DFT results

cubic RbMnF₃
functional: PBEsol+U
remark: not the ground state
max. atomic spin moment ms: 4.530 Bohr magnetons

cubic perovskite SrTiO₃, neutral Ti on the Sr site (TiSr), 35-atom host supercell
functional: GGA-PBE
remark: doubtful: the moment doesn't fit the electron count, so bands are partly filled on this k-mesh
calculated width of the largest electronic gap close to EF: 1.798 eV
calculated E_LUMO − E_HOMO: 0.000 eV
measured: undoped SrTiO3 (cubic perovskite, Pm-3m): band gap = 3.25 eV

Cd2Sn2As3P [C2]
functional: r²SCAN
average distance from P to its 4 nearest neighbors: 2.558 Å
average distance from As to its 4 nearest neighbors: 2.640 Å

AgS [No. 15], (010) facet, 4.2 Å slab
functional: PW91
DOS within ~0.2 eV of EF: 1.024 states/eV per atom

ZrCuSi₂ [No. 129]
functional: GGA-PBEsol
lattice parameter a: 3.682 Å
c: 8.941 Å
density: 5.780 g/cm³
mean NN distance: 2.533 Å
minimum nearest-neighbour distance: 2.398 Å

MoSi₃C₄ [No. 8], neutral Si vacancy (VSi) (site 3 of 6), 32-atom cell, μi = μi(pure element)
functional: MACE-MPA-0 (machine-learned potential)
formation energy: 4.85 eV

LaYO₂I₂ [No. 74], nanosheet, 2 layers thick
functional: PBE+D3(BJ)
cleaving energy: 0.31 J m⁻²

La₂O₃ [No. 12], N-on-O substitution (NO) (12-fold site), 1-in-15 doping, with -4.5% equibiaxial strain parallel to (112̄0)
functional: GGA-PBEsol
ΔE_sub: 5.37 eV

ordered Mg₀.₇₅Zn₀.₂₅O [No. 221]
functional: GGA-PBEsol
maximum phonon frequency at Γ (simulation cell): 511.7 1/cm
mixing energy relative to ZnO and MgO in the Fm3̄m structure: -6.373 meV/atom

Mo4S3Se5 [P3m1], As substituting for S (site 3 of 3), 1 in 9
functional: PET-MAD-S 1.6+D3(BJ) (machine-learned potential)
ΔE_sub: 1.45 eV

β-Ga₂O₃, (100) facet, 17.9 Å slab
functional: PBE+D3(BJ)
calculated direct band gap: 2.199 eV
measured: bulk Ga2O3 (β, C2/m): smallest direct gap = 4.9 eV (ARPES)

Cr₃Mo [No. 225]
functional: GGA-PBE
volume per atom: 12.7 Å³ per atom